{"formula": "Tl2PtCl4Br2", "sg": "I4/mmm", "case": "(101) surface, 11.4 Å film", "xc": "HISS", "remark": "doubtful: it includes the strain energy of another functional's geometry", "surface energy [J/m2]": 0.0}